DFT results

| Crystal | Space group | Case | Method | Remark | Highest phonon wavenumber at q = 0 (without LO–TO splitting) [cm^-1] |
|---|---|---|---|---|---|
| Ba3SnS4 | Pmm2 | at 8 GPa | r2SCAN | without LO-TO splitting | 293 |
| TaPt8 | I4/mmm | +1.6% uniaxial strain along [100] | r2SCAN | without LO-TO splitting | 176 |